DFT results

Crystal	Symmetry	Case	Theory	Remark	Computed electronic band gap [eV]	measured
NaIBr2	R-3m	-	HSE	-	2.2	-
LaAsO4	I41/amd	-	vdW-DF-cx	-	3.6	-
HgCd5S2Te4	P3m1	-	B1WC	-	0.8	-
AlB3Sb4	Cm	-	HSE	-	0.7	-
Tl2VF6	Fm-3m	-	r²SCAN	doubtful: the run may have ended in a false, metastable or unconverged electronic or spin state	0.0	-
LiMnCl6	C2/m	-	HSE	-	1.2	-
SrCu2P	I-4m2	-	HSE	-	0.0	-
KSeO2H	P21/m	fixed KSeO2F cell	LDA	-	2.3	-
KMg4Bi3	R-3m	-	GGA-PBEsol	-	0.0	-
CsNaCrCl6	P312	-	r²SCAN	doubtful: the run may have ended in a false, metastable or unconverged electronic or spin state	0.0	-
BaWAs3	C2/m	at 1.5 GPa	HSE	-	0.0	-
AgCaSbO4	I-4	-	GGA-PBEsol	doubtful: two programs disagree under PBEsol	0.9	-
SiAsH	R3m	-	HSE06+D3(BJ)	-	2.8	-
HfO2	P42/nmc	at 7.5 GPa	N12-SX	-	6.6	HfO2 (monoclinic, P21/c) at ambient pressure: band gap 5.8 eV
WRuIr2	I-4m2	-	HSE	-	0.0	-
MoAu	Pmmn	-	HSE	-	0.0	-
CsInCl2	R-3m	-	r²SCAN	-	3.0	-
Cd3Zn3SeTe5	P3m1	-	r2SCAN0	-	2.1	-
CaScZn4	Pmmm	-	GGA-PBEsol	-	0.0	-
Ni3Al2Sn	P-3m1	-	SCAN	-	0.0	-
Zn2SeTe	P3m1	-	r2SCAN+SOC	-	0.7	ZnSe0.5Te0.5 (alloy, F-43m): band gap 2.3 eV
CdInGaSe2Te2	C2	-	r2SCAN+D3(BJ)	-	1.5	-
Zr2AuAg	P4mm	-	HSE	-	0.0	-
Ba2MgIn3	Cm	-1.5% biaxial strain in the (001) plane	HISS	-	0.0	-
ZrGaCd2	I4/mmm	fixed ZrGaTl2 cell	HSE	-	0.0	-
V3MoSi2	Fmm2	-	HSE	-	0.0	-
HgZn3S4	R3m	-	HSE	-	1.9	-
Ca3Pd2Au	P4/mmm	-	rMS-RPBEl	-	0.0	-
WRu3	P63/mmc	fixed TaRu3 cell	HSE	-	0.0	-
Hg3STe2	C2	-	r2SCAN0+SOC	-	2.1	-
AlBAs2	P-4m2	(100) plane strained biaxially by -1%	HSE12s	-	1.1	-
Al3GaO4	P1	+1.2% uniaxial deformation along [001]	r2SCAN+D3(BJ)	-	2.8	-